First-principles data

r2SCAN+rVV10 predicts that BaAl4Te7 (Pc) has a shear modulus μ of 12.9 GPa, a tensile modulus of 33.6 GPa, a Poisson coefficient of 0.30, a D_calc of 4.69 g/cm3, a bulk modulus B of 27.3 GPa and a universal anisotropic index of 0.71.
r2SCAN+rVV10 gives anti-Ruddlesden-Popper Ba4Sb2O (I4/mmm) a shear modulus μ of 23.3 GPa, a tensile modulus of 58.5 GPa, a Poisson coefficient of 0.25, a D_calc of 5.35 g/cm3, a bulk modulus B of 39.5 GPa and a universal anisotropic index of 0.12.
DFT-r2SCAN predicts that Ag3Bi (Pmmn) has a shear modulus μ of 16.0 GPa, a tensile modulus of 44.8 GPa, a Poisson coefficient of 0.40, a D_calc of 10.7 g/cm3, a bulk modulus B of 72.7 GPa and a universal anisotropic index of 1.9.
DFT-r2SCAN predicts that BaRhIrSn2 (P4/nmm) has a shear modulus μ of 25.1 GPa, a tensile modulus of 69.5 GPa, a Poisson coefficient of 0.38, a D_calc of 9.54 g/cm3, a bulk modulus B of 99.1 GPa and a universal anisotropic index of 0.54.
DFT-r2SCAN gives Ca12MgAg5 (Immm) a shear modulus μ of 12.1 GPa, a tensile modulus of 31.6 GPa, a Poisson coefficient of 0.30, a D_calc of 3.00 g/cm3, a bulk modulus B of 26.9 GPa and a universal anisotropic index of 0.13.
DFT-r2SCAN predicts that Ti4NiCu (P4/mmm) has a shear modulus μ of 59.1 GPa, a tensile modulus of 156 GPa, a Poisson coefficient of 0.32, a D_calc of 5.85 g/cm3, a bulk modulus B of 140 GPa and a universal anisotropic index of 0.98.
DFT-r2SCAN gives NbMnP2 (Pnma) a shear modulus μ of 95.7 GPa, a tensile modulus of 232 GPa, a Poisson coefficient of 0.21, a D_calc of 5.94 g/cm3, a bulk modulus B of 133 GPa and a universal anisotropic index of 0.30.
r2SCAN+rVV10 predicts that BaMnP2Se8 (P-3) has a shear modulus μ of 24.6 GPa, a tensile modulus of 59.8 GPa, a Poisson coefficient of 0.22, a D_calc of 5.00 g/cm3, a bulk modulus B of 34.8 GPa and a universal anisotropic index of 0.40.